Computed values

r²SCAN predicts that P incorporated in place of trivalent Si (bonded to three C) near the interface between SiO2 and basal-plane 4H-SiC (distance from interface 1 0.8 Å, within 4H-SiC, (0001) Si-face in contact with SiO2) (remark: one site in one model; the same calculation in HSE06 missed its lab check) has a Fermi level above the 4H-SiC VBM at which charge states +1 and 0 have equal formation energy of 0.51 eV.